Calculated properties

Task: estimate the LAK on r²SCAN geometries result for a Zn atom (bonded to 4 O; 3.26 Å from the defect) at an O vacancy holding two H (charge +2; as one H on metal and a hydroxyl; the missing O was bonded to 1 In and 2 Ga; nearest metals Ga at 1.9 Å, Ga at 2.1 Å, In at 2.3 Å, Zn at 2.9 Å and Zn at 3.1 Å) in amorphous InGaZnO$_4$ (remark: such values missed their lab check; a learned potential made the glass; includes a lasting rearrangement of the glass).
Answer: electric quadrupole interaction constant C_Q(⁶⁷Zn) 23.7 MHz

Q: What does r²SCAN give for an O atom (bonded to 3 Ga; 4.00 Å from the defect) at an O vacancy (charge +2; the missing O was bonded to 3 Ga and 1 Zn; nearest metals Ga at 2.1 Å, Ga at 2.3 Å, Ga at 2.8 Å, Zn at 2.9 Å and Ga at 3.1 Å) in gallium zinc oxide (amorphous, 5 Ga per 1 Zn) (remark: not checked against measurements; a learned potential made the glass; includes a lasting rearrangement of the glass; without the cell's charged background, about 0.2 eV higher per unit of positive charge; with the core hole its sign may differ)?
A: The initial-state ΔBE(O 1s) vs. the O mean in the defect-free film is 0.54 eV and the initial-state O 1s core-level binding energy shift relative to the same atom in the defect-free structure is 0.43 eV.

Task: estimate the transition-state theory on optB88-vdW//r²SCAN+rVV10 result for the reaction [C4H4N]* + HfCl4 → Cl* + [C4H4N]HfCl3 at a full inhibitor layer of pyrrole (bound by pyrrole + OH* → C4H4N* + H2O; 3.3 per nm²), less one molecule per cell, on amorphous HfO$_2$ surface bearing 6.7 OH groups per nm² (1.19 nm² periodic slab, gas held at 10 Pa) (remark: not checked against measurements; from a constrained structure, not a true saddle; one patch of a glass that a learned potential made; the products lie above the transition state; with estimated vibrations).
Answer: Arrhenius activation energy at 250 °C, relative to the adsorbed state 1.33 eV, decadic logarithm of the rate coefficient in s⁻¹ for reaction out of the adsorbed state at 250 °C 0.3 and log10 of the reactive sticking probability at 250 °C 0.0

Task: estimate the r²SCAN result for an O atom (bonded to 2 In and 2 Zn; 2.77 Å from the defect) at interstitial H (charge -1; as H on metal; nearest metals Zn at 1.6 Å, In at 2.1 Å, In at 3.1 Å, In at 3.6 Å and Zn at 3.6 Å) in amorphous In-Zn oxide (In:Zn = 2:1) (remark: such values missed their lab check; a learned potential made the glass; usually not the lowest form at this charge; the sign means little, as η is near 1).
Answer: nuclear quadrupole coupling constant C_Q of ¹⁷O 1.21 MHz and electric-field-gradient (EFG) asymmetry η 0.90

Q: What does r²SCAN + spin-orbit coupling + Boltzmann transport with a constant mean free path give for monoclinic Lu$_5$Ir$_2$ (C2/c) (structure optimized with r2SCAN, axes chosen so that a > c > b) (remark: not checked against measurements)?
A: The orbital MR (B ⊥ I, Bλ = 100 T nm, three-axis average) is 2.9 %, the orbital MR (B ⊥ I, Bλ = 1000 T nm, three-axis average) is 71 %, the ordinary (orbital) longitudinal magnetoresistance averaged over three axes at a field–mean-free-path product of 100 T nm is 1.4 % and the ordinary (orbital) longitudinal magnetoresistance averaged over three axes at a field–mean-free-path product of 1000 T nm is 29 %.

Q: What does rev-vdW-DF2//r²SCAN+rVV10 give for H2 adsorbed on amorphous Al2O3 with 7.2 OH per nm², carrying the product of Mo(cht)(CO)3 → Mo(cht)(CO)2* + CO (slab cell with a surface area of 1.11 nm²) (remark: not checked against measurements; one patch of a glass that a learned potential made; the slab has a lower form)?
A: The energy change on adsorption of the intact molecule (negative if bound) is -0.13 eV.

Task: estimate the scalar-relativistic MP2 result for an isolated pair of neutral Co and Rb atoms (lowest electronic state found, relative to the separate atoms) (remark: not checked against measurements).
Answer: E$_{int}$ at R = 2.2 Å 0.105 eV and E$_{int}$ at R = 2.4 Å -0.461 eV

Q: What does transition-state theory with Eckart tunneling on r²SCAN-D4//ωB97X-D3(BJ) give for the gas-phase reaction Mo(CO)5 + Si(OH)(CH3)(OSiH3)2 → MoH(OSi(CH3)(OSiH3)2)(CO)5 (second reactant: a molecular model of a silanol beside a methyl; surface modeled: a low-k organosilicate) (remark: not checked against measurements)?
A: The log₁₀ of the rate coefficient in cm³ molecule⁻¹ s⁻¹ at 100 °C in the high-pressure limit is -24.8, the log₁₀ of the rate coefficient in cm³ molecule⁻¹ s⁻¹ at 200 °C in the high-pressure limit is -23.1, the log₁₀ of the rate coefficient in cm³ molecule⁻¹ s⁻¹ at 300 °C in the high-pressure limit is -22.0 and the log₁₀ of the rate coefficient in cm³ molecule⁻¹ s⁻¹ at 400 °C in the high-pressure limit is -21.1.

Task: estimate the rev-vdW-DF2 result for the loss of one H atom from adsorbed CH$_2$NH to the Co(0001) surface, leaving CH$_2$N* and H* (remark: not checked against measurements).
Answer: energy of reaction with all species adsorbed separately -0.46 eV

Task: estimate the transition-state theory on r²SCAN+rVV10 result for ethanethiol adsorbed on amorphous SiO$_2$ surface bearing 4.1 OH groups per nm² (1.45 nm² periodic slab, gas held at 10 Pa) (remark: not checked against measurements; one patch of a glass that a learned potential made; the slab has a lower form).
Answer: log10 of the equilibrium fractional coverage of the molecular (non-dissociated) precursor state at 250 °C, ignoring its reactions -5.0

Q: What does PBEsol on rescaled r²SCAN geometries give for a freestanding 0.61 nm (100) film of cubic Al$_3$Sc (scandium trialuminide) (Pm$\bar{3}$m) (3-atomic-layer slab with two Al-terminated surfaces)?
A: The N(E$_F$) is 0.640 states/(eV atom).

Q: What does transition-state theory with Eckart tunneling on ωB97M-V//ωB97X-D3(BJ) give for the gas-phase reaction Ru(cyclo[CHCHCHCHN])(EtCp) + Si(NH2)4 → Ru(EtCp)(NH2) + Si(NH2)3(cyclo[NCHCHCHCH]) (second reactant: a molecular model of an amino group; surface modeled: silicon nitride) (remark: not checked against measurements; in ωB97M-V at 300 °C it's limited by the products' separation, so only an upper bound)?
A: The log10 of the per-collision reaction probability at 100 °C in the high-pressure limit is -25.7, the log10 of the per-collision reaction probability at 200 °C in the high-pressure limit is -19.9, the log10 of the per-collision reaction probability at 300 °C in the high-pressure limit is -16.2 and the log10 of the per-collision reaction probability at 400 °C in the high-pressure limit is -14.0.

Task: estimate the optB88-vdW//rev-vdW-DF2 result for cyclo[C(CHCH$_2$)CHCHCHCH]/CsCl-type RuSi(110) (Ru/Si termination) (remark: the same calculation in rev-vdW-DF2 missed its lab check).
Answer: formation energy referenced to gas-phase CH$_4$ and H$_2$ 6.99 eV

Task: estimate the ωB97M-V//PBE0-D3(BJ) result for the gas-phase reaction BCl2(NSi2H6) → BCl2 + NSi2H6 (NSi2H6: disilylamido) (remark: not checked against measurements).
Answer: BDE_298 575.9 kJ/mol, ΔG (298 K, 1 bar) 514 kJ/mol, ΔG (500 K, 1 bar) 473 kJ/mol and ΔG (700 K, 1 bar) 433 kJ/mol

Task: estimate the B3LYP-D4/C-PCM result for the second transition state in the aqueous cleavage of the Si-O bond of Si(OSiH3)3-OH (a cluster model of SiO2) by HF with H3PO4 (3 further explicit waters, etchant at 1 mol/L, its parts already together, associative path; at this point: H transfer).
Answer: internuclear distance of the scissile Si–O bond to the leaving group 1.695 Å and imag. freq. (abs. value) 515 1/cm

Q: What does r²SCAN+rVV10 give for a 4-atom cobalt cluster on oxygen-covered Ru(0001) (1/4 monolayer, hcp hollows, 2×2) (minimum-energy configuration found, non-reacted with the surface) (remark: this method missed its lab check; a larger cell may hold a lower, longer shape; rests on an intact structure that is metastable against reacting with the surface; the slab's magnetism may be an artefact)?
A: The energy gain per atom on clustering of isolated adatoms (positive if clustering is favourable) is 0.58 eV, the E$_b$/n relative to isolated gas-phase atoms (positive = bound) is 4.01 eV and the ΔE of fission into supported clusters of size 2 and 2 is 1.06 eV.

Q: What does r²SCAN-D4//ωB97X-D3(BJ) give for the gas-phase dissociative ionization e⁻ + Zr(NCO)(OMe)3 → Zr(NCO)(OMe)2⁺ + OCH3 + 2 e⁻ (remark: not checked against measurements)?
A: The thermodynamic threshold (T = 0 K) is 11.01 eV.

Task: estimate the ωB97M-V//ωB97X-D3(BJ) result for gaseous MnF2 (name: manganese difluoride).
Answer: ΔE$_{relax}$ (cation, neutral geometry → cation geometry) -0.49 eV and energy of the optimised anion relative to the vertically formed anion -0.02 eV

Q: What does CCSD(T)//ωB97X-D3(BJ) give for the gas-phase dissociative electron attachment e⁻ + TiCl(NMe2) → Ti(NMe2)⁻ + Cl (remark: not checked against measurements)?
A: The thermodynamic threshold (T = 0 K) is 4.37 eV.

Q: What does rev-vdW-DF2 give for the band of the symmetric Si-H stretch of SiH2 bonded to two Si (one mode per cell) at the reacting site before the step SiH2* → Si* + H2(g) (bridging the two atoms of one dimer (Si and Si)) on otherwise clean Si(001)-2×1 (2.4 nm² cell) (remark: not checked against measurements)?
A: The absolute IR intensity A per cell (E-field perpendicular to the surface) is 34 km/mol.

Task: estimate the ωB97M-V//ωB97X-D3(BJ) result for the gas-phase dissociative electron attachment e⁻ + InMe(NMe2)2 → In(NMe2)2⁻ + CH3 (remark: not checked against measurements).
Answer: thermodynamic threshold (T = 0 K) 0.68 eV

Task: estimate the rev-vdW-DF2 result for Mg substituting for one Nb atom at a depth of 3.3 Å in Si-terminated NbSi$_2$(10$\bar{1}$2).
Answer: Mg height above the topmost atoms of the clean surface -3.27 Å, off-center displacement of Mg 0.02 Å, shortest Mg–Si distance 2.63 Å, shortest Mg–Nb distance 3.20 Å, Mg Bader charge 1.53 e and maximum host-atom displacement 0.14 Å

Q: What does r²SCAN give for an O atom (bonded to 1 In and 3 Zn; 2.77 Å from the defect) at interstitial H (charge -1; as H on metal; nearest metals Zn at 1.7 Å, Zn at 1.8 Å, In at 2.8 Å, Zn at 2.9 Å and Zn at 3.1 Å) in indium zinc oxide (amorphous, 1 In per 1 Zn) (remark: not checked against measurements; a learned potential made the glass; usually not the lowest form at this charge; without the cell's charged background, about 0.2 eV higher per unit of positive charge; with the core hole its sign may differ)?
A: The initial-state ΔBE(O 1s) vs. the O mean in the defect-free film is -0.22 eV and the initial-state O 1s core-level binding energy shift relative to the same atom in the defect-free structure is -0.34 eV.

Task: estimate the r²SCAN result for the Σ5 (210)[001] symmetric tilt grain boundary in fcc Cu (0 K tensile test along the boundary normal without Poisson contraction, 30-site bicrystal, smallest width 3.6 Å, boundary separation 12 Å, cutoff energy 520 eV, strain referenced to the pristine bicrystal length, tensile positive) (remark: not fully relaxed).
Answer: σ$_{nn}$(ε = 18.75%) 12.2 GPa, σ$_{nn}$(ε = 19.5%) 12.2 GPa and σ$_{nn}$(ε = 21%) 13.0 GPa